fluorinated monoclinic HfO2(001), with 7.6 bridging F per nm², C atom (bonded to 3 H and Si; one of 3 alike) of intact adsorbed SiMe3Cl, coverage 0.95 per nm² | HSE06 ΔSCF on r2SCAN+rVV10 geometries (remark: not checked against measurements; one of several forms of this termination; the surface is metastable, as it has a lower form; at best metastable, as a reacted form is lower) | C 1s binding energy shift relative to C bonded to 3 H and one Si in gas-phase SiMe3Cl: -0.16 eV